Calculations on Au4ScCa (#123) with HISS yield a calculated band gap E_g of 0.0 eV.
With HSE06, we obtain for the (100) surface of Al2Ti2Hf (#127) (14.7 Å thin film) a calculated band gap E_g of 0.0 eV.
With PBEsol, we obtain for Al3Ga2Ag (#12) a calculated band gap E_g of 0.0 eV.
Calculations on a (110) thin film of AlPt2Mn (roughly 12 angstroms thick) with BEEF-vdW (remark: not the ground state) yield a calculated band gap E_g of 0.0 eV.
With PBEsol+DMFT, we obtain for TlCo2Se2 (#139) a calculated band gap E_g of 0.0 eV.
With HSE06+D3(BJ), we obtain for Bi2PoSe2 (#160) a calculated band gap E_g of 0.6 eV.
Calculations on the (100) surface of double perovskite WCuSr2O6 (10.7 Å thin film) with HSE06 yield a calculated band gap E_g of 2.1 eV.
Calculations on the (11-20) surface of BiZrHfSb (#164) (4.1 Å thin film) with HSE06 yield a calculated band gap E_g of 0.0 eV.
Calculations on the (001) surface of Al5Ru6Mo (#71) (6.3 Å thin film) with HSE06 yield a calculated band gap E_g of 0.0 eV.
Calculations on LiCsGeF6 (#5) with rSCAN yield a calculated band gap E_g of 7.0 eV.
With rev-vdW-DF2, we obtain for PtCeSi (#109) a calculated band gap E_g of 0.0 eV. Experimentally, it has a band gap of 0 eV (a metal, no gap).
Calculations on the (100) surface of InCo2Hf2 (#127) (7.1 Å thin film) with PBEsol yield a calculated band gap E_g of 0.0 eV.
With HSE06, we obtain for the (110) surface of InPdBa (#198) (10.1 Å thin film) a calculated band gap E_g of 0.0 eV.
With HSE12s, we obtain for an atomically thin sheet of PdGeSe4 (#10) (1-layer slab) a calculated band gap E_g of 1.0 eV.
With r²SCAN, we obtain for an atomically thin sheet of Hf3S2SeTe3 (#146) (4-layer slab) (remark: doubtful: the gap is so narrow that the bands may be crossed or inverted) a calculated band gap E_g of 0.1 eV.
Calculations on rhombohedral Sb (#166) with r²SCAN yield a calculated band gap E_g of 0.0 eV. Measurements on Sb (amorphous) find a band gap of 0.1 eV.
With HSE06, we obtain for a (111) thin film of MnCs2Br6 (roughly 12 angstroms thick, using the ordered phase's crystallographic axes) a calculated band gap E_g of 1.4 eV.
With r²SCAN, we obtain for Sn2AgCu3S4Se2 (#1) (remark: doubtful: the gap is so narrow that the bands may be crossed or inverted) a calculated band gap E_g of 0.0 eV.
Calculations on a (100) thin film of InNa4Br5 (thickness ≈ 14 Å, indexed as {310} in the underlying cubic cell, K substituted for the outermost Na) with HSE06 yield a calculated band gap E_g of 2.8 eV.
Calculations on W2VNbO10 (#5) with PBEsol+DMFT yield a calculated band gap E_g of 0.3 eV.
With r²SCAN, we obtain for Ni5Fe3 (#160) a calculated band gap E_g of 0.0 eV.
With HSE06, we obtain for GaBP2 (#65) a calculated band gap E_g of 1.1 eV.
Calculations on the (100) surface of Cu2Ge3O8 (#12) (9.6 Å thin film) with HSE06 (remark: not the ground state) yield a calculated band gap E_g of 2.9 eV.
With r2SCAN+rVV10, we obtain for Ta2CN (#187) a calculated band gap E_g of 0.0 eV.